Computed values

1. RbYO₂ [R3̄m]: r²SCAN (remark: without LO-TO splitting) highest zone-center phonon frequency 476 cm-1
2. CrPTe [P2₁3]: r²SCAN (remark: without LO-TO splitting) highest zone-center phonon frequency 333 cm-1
3. NbVO₄ [C2]: r2SCAN+U (remark: without LO-TO splitting) highest zone-center phonon frequency 609 cm-1
4. RbHTeOF₄ [C2/c]: r²SCAN (remark: without LO-TO splitting) highest zone-center phonon frequency 3392 cm-1
5. SrTiF₆ (strontium hexafluorotitanate) [R3̄]: r²SCAN (remark: without LO-TO splitting) highest zone-center phonon frequency 624 cm-1
6. KBiF₆ (potassium hexafluorobismuthate) [Ia3̄]: r²SCAN (remark: has imaginary modes; without LO-TO splitting) highest zone-center phonon frequency 563 cm-1
7. Zn₂(SeO₃)F₂ [Pnma]: r²SCAN (remark: without LO-TO splitting) highest zone-center phonon frequency 848 cm-1
8. Bi₆ZrO₈(PO₄)₂ [C2]: r²SCAN (remark: without LO-TO splitting) highest zone-center phonon frequency 1117 cm-1
9. BaCdSbF [P4/nmm]: r2SCAN+rVV10 (remark: without LO-TO splitting) highest zone-center phonon frequency 235 cm-1
10. Ba₃SrSn₂O₆ [P3̄m1]: r²SCAN (remark: has imaginary modes; without LO-TO splitting) highest zone-center phonon frequency 681 cm-1
11. TbMoO₄Cl [C2/m]: r²SCAN (remark: without LO-TO splitting) highest zone-center phonon frequency 969 cm-1
12. orthorhombic antimony trisulfide: r2SCAN+rVV10 (remark: without LO-TO splitting) highest zone-center phonon frequency 344 cm-1
13. Ba(O₂)₅ [P4/mmm]: r2SCAN+rVV10 (remark: has imaginary modes; without LO-TO splitting) highest zone-center phonon frequency 1607 cm-1
14. BaB₅O₇F₃ [Cmc2₁]: r²SCAN (remark: without LO-TO splitting) highest zone-center phonon frequency 1454 cm-1
15. C₄H₄O₄N₂ [P2₁/c]: r2SCAN+rVV10 (remark: without LO-TO splitting) highest zone-center phonon frequency 3229 cm-1
16. shirokshinite (KNaMg₂Si₄O₁₀F₂): r²SCAN (remark: without LO-TO splitting) highest zone-center phonon frequency 1148 cm-1